compound; symmetry; system; functional; remark; result
B-type Er2SiO5(2 0 -1) surface; -; O-terminated, with O beneath; r2SCAN; 4f levels left out; "E − E_VBM of occupied surface states 0.16 eV; offset of the empty surface band minimum below the bulk CBM 0.52 eV; azimuthally averaged tensile surface stress 1.8 N/m"
SrZrGe2O7; C2; (100) surface, ending in GeO over O; r2SCAN; -; "E − E_VBM of occupied surface states 0.77 eV; azimuthally averaged tensile surface stress -1.3 N/m"
AuAsO4(1 0 -1) surface; #15; O-terminated, with O and AuAs beneath; r2SCAN; -; "E − E_VBM of occupied surface states 0.20 eV; azimuthally averaged tensile surface stress -1.1 N/m"
Ba2SrO3; P-3m1; (10-10) surface, ending in BaO over SrO; r2SCAN; -; "E − E_VBM of occupied surface states 0.47 eV; offset of the empty surface band minimum below the bulk CBM 0.46 eV; azimuthally averaged tensile surface stress -0.6 N/m"
Rb2PuCl5(1 0 0) surface; #62; Cl-terminated, with Cl and 2 Rb beneath; r2SCAN+rVV10; -; "E − E_VBM of occupied surface states 0.10 eV; azimuthally averaged tensile surface stress 0.0 N/m"
InSbS3(1 0 2) surface; #62; S-terminated, with InSbS beneath; r2SCAN+rVV10; -; "E − E_VBM of occupied surface states 0.11 eV; offset of the empty surface band minimum below the bulk CBM 0.15 eV; azimuthally averaged tensile surface stress 0.2 N/m"
Ba3BPS7(0 0 1) surface; #62; terminated by 2 S, with P beneath; r2SCAN+rVV10; -; "E − E_VBM of occupied surface states 0.13 eV; azimuthally averaged tensile surface stress 0.1 N/m"
Cu4TiS4(0 0 1) surface; #121; Cu-terminated, with 2 S beneath; r2SCAN; -; "E − E_VBM of occupied surface states 0.38 eV; azimuthally averaged tensile surface stress -0.9 N/m"
2H-AgCoO2(10-11) surface; #194; terminated by a half-occupied layer of Co, with O beneath; r2SCAN+U; -; "E − E_VBM of occupied surface states 0.39 eV; offset of the empty surface band minimum below the bulk CBM 0.33 eV; azimuthally averaged tensile surface stress 0.2 N/m"
VB2O4(1 1 0) surface; #15; O-terminated, with B beneath; r2SCAN+U; -; "E − E_VBM of occupied surface states 0.11 eV; offset of the empty surface band minimum below the bulk CBM 0.93 eV; azimuthally averaged tensile surface stress 0.7 N/m"
CsLaP4O12(0 0 1) surface; #4; terminated by O (out of PO), with P (out of PO) and O beneath; r2SCAN; -; "E − E_VBM of occupied surface states 0.51 eV; offset of the empty surface band minimum below the bulk CBM 0.11 eV; azimuthally averaged tensile surface stress 0.3 N/m"
BaSi(PO4)2(0 0 1) surface; #12; terminated by a half-occupied layer of Ba, with O beneath; r2SCAN; -; "E − E_VBM of occupied surface states 0.29 eV; azimuthally averaged tensile surface stress -0.6 N/m"
Ba3P4O13(1 0 -1) surface; #2; Ba-terminated, with Ba and O beneath; r2SCAN; -; "E − E_VBM of occupied surface states 0.30 eV; azimuthally averaged tensile surface stress 0.1 N/m"
LT-ZrMo2O8(1 2 0) surface; -; O-terminated, with O, O (out of MoO), a half-occupied layer of O, MoO, Mo (out of MoO), Zr and O beneath; r2SCAN; -; "E − E_VBM of occupied surface states 0.87 eV; azimuthally averaged tensile surface stress 0.4 N/m"
Al4GeO8; C2/m; (001) surface, ending in O over Al; r2SCAN; -; "E − E_VBM of occupied surface states 1.52 eV; offset of the empty surface band minimum below the bulk CBM 0.41 eV; azimuthally averaged tensile surface stress 1.8 N/m"
Cs2NaC6N9(11-20) surface; #176; N-terminated, with N, 4 C (out of C4N4), 4 N (out of C4N4) and N beneath; r2SCAN; -; "E − E_VBM of occupied surface states 0.66 eV; azimuthally averaged tensile surface stress -0.1 N/m"